Calculated properties

Q: What does DFT-r2SCAN give for Nb2Ni12P7 (No. 174)?
A: The avg. Bader vol. (Nb) is 13.3 Å^3, the avg. Bader vol. (Ni) is 9.9 Å^3 and the avg. Bader vol. (P) is 13.5 Å^3.

Q: What does r²SCAN+rVV10 give for Rb2VSe2S (No. 12)?
A: The avg. Bader vol. (Rb) is 28.9 Å^3, the avg. Bader vol. (V) is 10.9 Å^3, the avg. Bader vol. (Se) is 44.5 Å^3 and the avg. Bader vol. (S) is 32.7 Å^3.

Task: estimate the DFT-r2SCAN result for pyrite-type IrTe2.
Answer: avg. Bader vol. (Ir) 20.3 Å^3 and avg. Bader vol. (Te) 24.2 Å^3

Q: What does DFT-r2SCAN give for Pt6AuB3 (No. 1)?
A: The avg. Bader vol. (Pt) is 17.0 Å^3, the avg. Bader vol. (Au) is 17.4 Å^3 and the avg. Bader vol. (B) is 6.0 Å^3.

Task: estimate the DFT-r2SCAN result for La2MgPd3Ge4 (P-4m2).
Answer: avg. Bader vol. (La) 22.2 Å^3, avg. Bader vol. (Mg) 6.3 Å^3, avg. Bader vol. (Pd) 21.6 Å^3 and avg. Bader vol. (Ge) 21.3 Å^3

Q: What does r²SCAN+rVV10 give for Sr5Mg2Sb5F (No. 63)?
A: The avg. Bader vol. (Sr) is 20.4 Å^3, the avg. Bader vol. (Mg) is 8.0 Å^3, the avg. Bader vol. (Sb) is 51.3 Å^3 and the avg. Bader vol. (F) is 16.9 Å^3.

Q: What does r²SCAN+rVV10 give for La3ZnN (No. 127)?
A: The avg. Bader vol. (La) is 25.9 Å^3, the avg. Bader vol. (Zn) is 35.1 Å^3 and the avg. Bader vol. (N) is 14.9 Å^3.

Task: estimate the DFT-r2SCAN result for Rh2Cu (No. 164).
Answer: avg. Bader vol. (Rh) 14.1 Å^3 and avg. Bader vol. (Cu) 11.2 Å^3

Q: What does r²SCAN+rVV10 give for La4GeTe2Se (No. 10)?
A: The avg. Bader vol. (La) is 24.3 Å^3, the avg. Bader vol. (Ge) is 36.9 Å^3, the avg. Bader vol. (Te) is 42.5 Å^3 and the avg. Bader vol. (Se) is 34.2 Å^3.

Q: What does DFT-r2SCAN give for CaCo3Ge2 (P6/mmm)?
A: The avg. Bader vol. (Ca) is 12.8 Å^3, the avg. Bader vol. (Co) is 14.7 Å^3 and the avg. Bader vol. (Ge) is 15.9 Å^3.

Task: estimate the DFT-r2SCAN result for Y3Ni2Si4 (No. 12).
Answer: avg. Bader vol. (Y) 15.2 Å^3, avg. Bader vol. (Ni) 18.2 Å^3 and avg. Bader vol. (Si) 20.9 Å^3

Task: estimate the DFT-r2SCAN result for MgBeS2 (Cm).
Answer: avg. Bader vol. (Mg) 6.2 Å^3, avg. Bader vol. (Be) 2.1 Å^3 and avg. Bader vol. (S) 32.3 Å^3

Task: estimate the r²SCAN+rVV10 result for Ca2AuTe (No. 63).
Answer: avg. Bader vol. (Ca) 14.8 Å^3, avg. Bader vol. (Au) 37.6 Å^3 and avg. Bader vol. (Te) 47.4 Å^3

Task: estimate the r²SCAN+U result for Ac2MnCrO6 (No. 65).
Answer: avg. Bader vol. (Mn) 7.2 Å^3, avg. Bader vol. (Cr) 7.2 Å^3, avg. Bader vol. (Ac) 19.9 Å^3 and avg. Bader vol. (O) 11.7 Å^3

Q: What does r²SCAN+rVV10 give for ordered Sr0.375Ca0.625Te (No. 166)?
A: The avg. Bader vol. (Sr) is 20.1 Å^3, the avg. Bader vol. (Ca) is 15.0 Å^3 and the avg. Bader vol. (Te) is 50.7 Å^3.

Task: estimate the DFT-r2SCAN result for RuZnP (No. 62).
Answer: avg. Bader vol. (Ru) 15.6 Å^3, avg. Bader vol. (Zn) 11.7 Å^3 and avg. Bader vol. (P) 14.8 Å^3